[r²SCAN and HSE06] CrBe2 (P63/mmc): low-frequency dielectric constant = 22.2
[r²SCAN and r²SCAN+rVV10] Rb₂As₃ (Fmmm): low-frequency dielectric constant = 7.7
[r²SCAN+U and HSE06] LaFeTeO6 (P-31c): low-frequency dielectric constant = 15.6
[r2SCAN] uranyl(VI) iodate (P2₁/c): low-frequency dielectric constant = 13.5
[r²SCAN+U+rVV10 and HSE06] MnPdO4 (C2/m): low-frequency dielectric constant = 13.3
[r2SCAN] praseodymium oxysulphide (P3̄m1): low-frequency dielectric constant = 13.6
[r²SCAN and HSE06] Ba3NbF10 (Cmcm): low-frequency dielectric constant = 9.6
[r2SCAN] ordered CaZr₀.₂₅Ti₀.₇₅SiO₅ (P1̄): low-frequency dielectric constant = 27.1
[r2SCAN] PdP₂O₆ (Pmna): low-frequency dielectric constant = 4.8
[r²SCAN and r²SCAN+rVV10] tungsten sulfide selenide (P3̄m1): low-frequency dielectric constant = 11.3
[r²SCAN and r²SCAN+rVV10] Ba3S4I2 (C2/c): low-frequency dielectric constant = 8.8
[r²SCAN and r²SCAN+rVV10] Bi2Te2S (R3m): low-frequency dielectric constant = 80.1
[r2SCAN] Ba3Sc2MoO9 (P-3m1): low-frequency dielectric constant = 38.2
[r²SCAN+U and HSE06] nickel(II) metavanadate (C2/c): low-frequency dielectric constant = 8.5
[r²SCAN+U and HSE06] V2F7 (C2/c): low-frequency dielectric constant = 7.1
[r²SCAN and r²SCAN+rVV10] CuAlP₂S₆ (R3): low-frequency dielectric constant = 9.0
[r²SCAN and r²SCAN+rVV10] ZnInAsTe (R3m): low-frequency dielectric constant = 12.9
[r²SCAN+U and HSE06] calcite-type ferric borate: low-frequency dielectric constant = 13.9
[r2SCAN] Sr₄AlNbO₈ (P2₁/c): low-frequency dielectric constant = 28.7; vs observed: static permittivity 22 (ceramic, microwave frequency)
[r²SCAN and r²SCAN+rVV10] BiSF (Pnma): low-frequency dielectric constant = 105.0
[r2SCAN] ZnTeO₄ (Pbcn): low-frequency dielectric constant = 14.1
[r2SCAN] CuAl₂AsSe₂ (I4̄m2): low-frequency dielectric constant = 9.4
[r2SCAN] cubic perovskite caesium magnesium fluoride: low-frequency dielectric constant = 7.1
[r²SCAN and r²SCAN+rVV10] beryllium phosphinate (P4₁2₁2): low-frequency dielectric constant = 4.1